LDA gives GeSSe [No. 14] (remark: doubtful) an orientationally averaged effective hole mass (harmonic average) of 1.893 m₀.